With DFT-r2SCAN, we obtain for intermetallic Rh4Cu3NiAl4 [Amm2] an average bond length from Ni to its 10 closest atoms of 2.735 Å.